First-principles data

| compound | space group | case | theory | theoretical bandgap energy [eV] | experiment |
|---|---|---|---|---|---|
| ZnO | #176 | - | SCAN | 1.32 | ZnO (phase not stated): band gap 3.4 eV (Zn-excess phosphor) |
| FeGa3 | P42/mnm | on the lattice of OsGa3 | PBEsol | 0.51 | - |
| Cu$_{2}$HgTiS$_{4}$ | #121 | - | B1WC | 1.38 | - |
| LaH$_{2}$Br | #166 | - | TASK | 3.41 | - |